ωB97M-V/SMD//B3LYP-D4 with no outer waters predicts that aqueous [GaI2(H2O)4]⁺ (octahedral, singlet) has a HOMO energy level (E_HOMO) of -8.982 eV, a LUMO energy level (E_LUMO, potentially a diffuse state) of -0.012 eV, a gas-to-solution transfer energy (continuum solvent model) of -418.5 kJ mol⁻¹ and a dipole moment relative to the centre of mass of 22.08 D. PW6B95-D3(BJ)//ωB97X-D3(BJ) gives the gas-phase proton-transfer reaction SiF4 + HN(CH3)2 → SiF3N(CH3)2 + HF (remark: the same calculation in ωB97M-V missed its lab check on activation energies) a H(TS) − H(separated reactants) at 298 K on the singlet (S = 0) surface of 86.7 kJ mol⁻¹. DFT-r2SCAN gives Be_i migration in Zr (space group P63/mmc) a magnetic moment of Be in the lowest-energy state of 0 μB, a relaxation volume Ω_rel of the lowest-energy state of 11.4 Å^3 and a closest Be-Zr contact in the lowest-energy structure of 2.39 Å. DFT-HSE06 predicts that a C–Cl defect pair (C_O–Cl_O) in monoclinic Ga2O3 (charge 0, spin 1/2, on the O site with 3 Ga at a mean 1.91 Å and the O site with 4 Ga at a mean 2.01 Å, about Cs symmetry, nucleus: Ga with 4 O at 1.95 to 2.14 Å, 1 C at 1.97 Å and 1 Cl at 2.48 Å, 1.97 Å from the atom with the most spin, mean of 2 alike) (remark: this charge is never the stable one) has an e²qQ/h for ⁶⁹Ga of -52.7 MHz, an EFG asymmetry parameter η of 0.32, a Voronoi atomic spin population ρ of 0.004 electrons, a Ns↑ − Ns↓ in the atom's PAW sphere of -0.004 electrons, a Np↑ − Np↓ in the atom's PAW sphere of -0.001 electrons and an atomic d spin population ρd (PAW sphere) of 0.005 electrons. DFT-r2SCAN predicts that a Ga atom (bonded to 5 O; 2.47 Å from the defect) at interstitial H (charge -1; as a hydroxyl; nearest metals Ga at 2.5 Å, In at 2.7 Å, Ga at 2.7 Å, Ga at 2.9 Å and Ga at 2.9 Å) in amorphous In-Ga oxide (In:Ga = 1:5) (remark: such values missed their lab check; a learned potential made the glass; metals trap two of the electrons, and in HSE06 such forms are almost never as stable as charge +1) has a ⁷¹Ga quadrupolar coupling constant C_Q of 6.5 MHz and an EFG asymmetry parameter η of 0.16. r2SCAN+rVV10 predicts that the reaction Si-CH3 + H2S → Si-SH + CH4 of one molecule with one Si-CH3 bond in organosilicate glass (SiCOH) with one methyl group to three Si (modelled as Si30C10O55H30) (at one 1.84 Å bond picked for a low transition state, with the attacked Si bonded to 3 O and 1 C, and the leaving C to 3 H and 1 Si at angles of 109°, 111° and 112° to the bond) (remark: not checked against measurements; the glass is a bond-switching model) has a reactant complex energy with respect to the isolated molecule and the empty glass of -0.44 eV. r2SCAN on r2SCAN+rVV10 geometries predicts that intact adsorbed SiMe2(NMe2)2 on amorphous HfO2 surface at a coverage of 6.7 F atoms per nm² (surface coverage 0.84 nm⁻²) (remark: one small patch, and a learned potential made the glass; the surface is metastable, as it has a lower form) has a vacuum level (VL) shift due to the adsorbate, referenced to the adsorbate-free surface of -1.41 eV. r2SCAN with a full core hole gives an O atom (neighbours Zn at 1.98 Å (which has 4 O), Zn at 1.98 Å (5 O), Zn at 2.10 Å (4 O), In at 2.22 Å (5 O)) in amorphous oxide of In and Zn in the atomic ratio 1:5 (quenched sample no. 1, free of defects, convolved with a 1 eV broadening function, energies calibrated on the observed peak of ZnO) (remark: such values missed their lab check; a learned potential made the glass) an oxygen K-edge photoabsorption onset (defined by σ reaching 0.25 Mb) of 531.85 eV, an O K-edge absorption centroid position in the 528–548 eV window of 538.49 eV, a 1st peak energy in O K-XANES (of 3 peaks) of 534.2 eV, an O K-edge absorption peak energy (2nd of 3 peaks) of 540.5 eV and an energy of the 3rd of 3 absorption maxima at the oxygen K edge of 543.1 eV. PBEsol on HSE06 geometries gives a Mg–N defect pair (Mg_C–N_C) in diamond (C) (+1 charge state, spin-1, near-C_3v symmetry) (remark: such values missed their lab check; not corrected for spin contamination) a ZFS parameter D (spin-spin only) of 1816 MHz and a magnitude of the spin-spin contribution to the fine-structure parameter E of 0.00 MHz. HSE06-D3(BJ)//r2SCAN+rVV10 with a ωB97M-V cluster correction gives the etch step (*Ge)3GeBr + HBr(g) → (*Ge)2GeBr2 + *GeH (HBr breaking the Ge-Ge back bond) on hydrogen-terminated germanium (111) with one Ge-H bond per top-layer atom (1.25 nm² surface cell) (remark: not checked against measurements) an energy change on adsorption of the intact reactant (negative if bound) of -0.23 eV and a ΔE_rxn from isolated reactants to product of 0.46 eV. DFT-r2SCAN gives an In atom (with a share of the trapped electrons; neighbours O at 2.14, 2.21, 2.33 and 2.36 Å; nearest metal Ga at 2.86 Å; 1.87 Å from the defect) at an O vacancy holding one H (charge -1; as H on metal; the missing O was bonded to 2 In and 1 Ga; nearest metals In at 1.9 Å, Ga at 1.9 Å, In at 2.4 Å, Zn at 2.6 Å and Zn at 3.3 Å) in amorphous phase of In-Ga-Zn-O with 2:1:3 cation stoichiometry (remark: a learned potential made the glass; it may ionize in a larger cell; metals trap two of the electrons, and in HSE06 such forms are almost never as stable as charge +1) an additional s electron count in the atom's sphere compared with its defect-free value of 0.15. DFT-r2SCAN predicts that Cu on Zn's site next to a vacancy of O in wurtzite ZnO (space group P63mc) (net spin 1 μB at charge +2 and 0 μB at charge +1) (remark: such energies were too low in their lab check) has a vertical emission energy for radiative capture of an electron by the defect in charge state +2 of 0.06 eV and a vertical photoionization energy for hole emission from charge state +2 of 1.20 eV. HSE06+D3(BJ) gives a V_S–H complex near the a-HfO2/1L-MoS2 interface (at a depth of 1.5 Å in single-layer MoS2 from interface 1) (remark: one site in one model; the passivant doesn't stay bonded at the defect; a broken-symmetry spin state; its depth differs with its charge; this method missed its lab check) a (0/-1) charge transition level above the VBM of monolayer MoS2 of 1.75 eV. DFT-r2SCAN gives a Cr atom occupying a B lattice site (Cr_B) in c-BN (N↑ − N↓ equivalent to 3 μB at q = 0 and 4 μB at q = -1) (remark: the carrier changes its orbital on the way; from an extrapolated curve; such barriers missed their lab check, and real ones can be far lower) a ΔEb for electron capture, q = 0 (classical, from potential energy curves along the configuration coordinate) of 0.17 eV. r2SCAN ΔSCF on HSE06 geometries predicts that an O atom (bonded to 1 In at 2.02 Å and 2 Hf at 2.11 to 2.12 Å; 2.4 Å from the defect's centre; 0.3 Å into the amorphous In3GaZn2O8 from the interface) at an O vacancy (charge 0; 0.7 Å into the amorphous In3GaZn2O8 from the interface) in a stack of amorphous In3GaZn2O8 with an amorphous HfO2 overlayer (remark: atoms' shifts narrowly missed their lab check; one small model of the interface) has an O 1s chemical shift from the average binding energy in the bulk-like region of the amorphous In3GaZn2O8 in the absence of the defect of -0.38 eV. DFT-HSE06 gives a B–C defect pair (B_Si–C_N) in sinoite (Si2N2O) (charge -1, spin 1/2, about C1 symmetry, nucleus: Si with 1 O at 1.63 Å and 3 N at 1.70 to 1.74 Å, 4.2 Å from the atom with the most spin) a Voronoi atomic spin population ρ of 0.003 electrons, a Ns↑ − Ns↓ in the atom's PAW sphere of 0.001 electrons and a Np↑ − Np↓ in the atom's PAW sphere of 0.001 electrons.